DFT results

SiF adlayer on the Mo(111) surface, 1.2 nm² cell by r²SCAN+rVV10//rev-vdW-DF2 (remark: a forced packing, past saturation) -> E_f/adsorbate (mean) at 13.3 per nm², gas references HF, SiH₄ and H₂ -2.34 eV
clean (100) face of silicon with p(2×2)-ordered buckled dimers, band of the rock of CH3 bonded to C (mixed with the rock of CH3 bonded to N; rock of CH2 bonded to C and N; the highest in wavenumber of 4 such; one mode per cell) at the reacting site after the step Hf(NEtMe)4 → Hf(NEtMe)3* + NEtMe*, 1.2 nm² cell by DFT (PBEsol) (remark: not checked against measurements; the product may have lower forms) -> IR band intensity per simulation cell (electric field along the surface normal) 3.5 km/mol
CH3N adsorbed on Hf/N-terminated HfN(100) by RPBE//rev-vdW-DF2 (remark: the same calculation in rev-vdW-DF2 missed its lab check; the program warned about an electronic state) -> ΔE_form with CH₄, NH₃ and H₂ gases as the energy reference 0.99 eV
clean, flat fcc Cu(511) surface, primitive surface cell by LAK + Boltzmann transport (remark: the same calculation in r2SCAN missed its lab check) -> diffusivity of surface scattering, 1 - p (0 if perfectly specular) 0.512, Δρ·d per surface, thick-film limit, averaged over current directions 6.14 μΩ cm nm, one surface's contribution to (ρ − ρ_0)d in a thick film with current along [01-1] 4.09 μΩ cm nm, one surface's contribution to (ρ − ρ_0)d in a thick film with current along [2-5-5] 8.18 μΩ cm nm, pre-relaxation diffuseness 1 - p of electron scattering (0 if perfectly specular) 0.524, Δρ·d per surface, thick-film limit, p = 0 11.99 μΩ cm nm
unsupported (010) nanosheet comprising 6 cationic layers of orthorhombic Pca21-Hf₀.₅Zr₀.₅O₂, polar axis c, Hf and Zr in alternate planes, with 1 × (3 O replaced by 2 N) on each face per 27 Å² cell by r²SCAN+rVV10 (remark: not checked against measurements) -> specific surface energy (mean of both faces, relative to the crystal and free NH3 and H2O at 0 K) 5.30 J/m², excess energy over the bulk monoclinic (P21/c) polymorph and free NH₃ and H₂O molecules at 0 K 1502.4 meV per cation, E(parent bulk) − E(monoclinic P21/c bulk) 38.7 meV per cation, reaction energy per 3 O replaced by 2 N in the bare film, consuming NH₃ and releasing H₂O (negative if favorable) 5.133 eV, magnitude of the vacuum-level step across the film 1.37 eV, ionisation energy change ΔIE from the bare film (bulk band-edge reference, two-face average) -0.99 eV
N substituting for S in free-standing monolayer 1T-PtS₂ by hybrid DFT (HSE06) (remark: a hybrid suits the metal reservoir poorly; a lower bound, as the guest's own compounds aren't counted; not checked against measurements) -> formation energy of the neutral defect under Pt-rich conditions, with μ_N referenced to N₂ gas 2.63 eV, formation energy of the neutral defect under S-rich conditions, with μ_N referenced to N₂ gas 3.35 eV
dissociation of adsorbed AlF₂ into AlF* and F* on Al-terminated Al₃Ti(110) by rev-vdW-DF2 -> Al-F separation at the saddle point for the dissociating bond 2.51 angstrom, modulus of the imaginary harmonic frequency of the transition structure on a rigid slab 109 cm^-1, Bader charge on the adsorbate in the transition state (net) -1.07 e, ΔZPE‡ (forward) -0.03 eV
Al-Ti compound Al₂Ti in Cmmm, Tiᵢ defect, with the a axis shorter than b by RPBE (remark: not checked against measurements) -> E_f,eff (300 °C, stoichiometric composition) 3.83 eV